DFT results

At the transition-state theory on optB88-vdW//r²SCAN+rVV10 level, the reaction N-H* + RuO4 → N-RuO3(OH)* on α-cristobalite SiO2(101) with a surface NH2 density of 4.9 nm⁻² (cell footprint 1.63 nm², gas pressure set to 10 Pa) (remark: r2SCAN+rVV10 missed its lab check on sticking probabilities; the product can fall back, so it assumes a further step that takes 1 s; the slab has a lower form; the surface is metastable, as it has a lower form) shows a lg(r_net / s⁻¹) per site, competing pathways excluded, T = 150 °C of -17.5, a lg(r_net / s⁻¹) per site, competing pathways excluded, T = 250 °C of -16.7, a lg(r_net / s⁻¹) per site, competing pathways excluded, T = 350 °C of -16.1 and a lg(r_net / s⁻¹) per site, competing pathways excluded, T = 450 °C of -15.6.